DFT results

HSE06 ΔSCF on r2SCAN+rVV10 geometries run on β-Si3N4(0001) termination carrying 6.0 NH2 + 6.0 NH per nm², N atom (in a molecule with no bond to the surface; bonded to 2 C and Mo; accepting an H bond from N; one of 2 alike) of intact adsorbed Mo(NtBu)2(NMe2)2, adsorbed at an areal density of 0.67/nm² (remark: its lab check passed, but had no case like this) finished: EB(N 1s) (adsorbate-free surface E_vac = 0, calibrated to one experimental line) = 402.56 eV, N 1s core-level shift with respect to the substrate line = 2.12 eV
PBEsol ΔSCF on r2SCAN+rVV10 geometries run on AlN(10-10), with one NH2 on each top Al and one H on each top N, surface N atom (bonded to 2 H and Al, and to Sn of the adsorbate; donating an H bond to N; level with the adsorbate-free surface's top heavy atom) beside the adsorbed product of the step N-H* + Sn(NMe2)4 → N-Sn(NMe2)3* + HNMe2, coverage 1.08 per nm² (remark: its lab check passed, but had no case like this; the product may have lower forms) finished: EB(N 1s) (adsorbate-free surface E_vac = 0, calibrated to one experimental line) = 402.05 eV, N 1s core-level shift with respect to the substrate line = 1.11 eV
HSE06 ΔSCF on r2SCAN+rVV10 geometries run on α-cristobalite SiO2(101) with a surface NH2 density of 4.9 nm⁻², surface N atom (bonded to 2 H and Si, and to Zr of the adsorbate; 0.4 Å below the adsorbate-free surface's top heavy atom) beside the adsorbed product of the step N-H* + Zr(NMe2)4 → N-Zr(NMe2)3* + HNMe2, adsorbed at an areal density of 0.61/nm² (remark: its lab check passed, but had no case like this; one of several forms of this termination; the surface is metastable, as it has a lower form; the product may have lower forms) finished: EB(N 1s) (adsorbate-free surface E_vac = 0, calibrated to one experimental line) = 403.43 eV